First-principles data

formula	space group	method	ΔH_f [eV atom⁻¹]
NaAgIn2Se4	R3m	r²SCAN+rVV10	-0.7
HfIr3B4	P6_3/m	DFT-r2SCAN	-0.6
ScFeRh2	P4/mmm	DFT-r2SCAN	-0.6
Cr6AlSi2B6	Cmmm	DFT-PBEsol	-0.5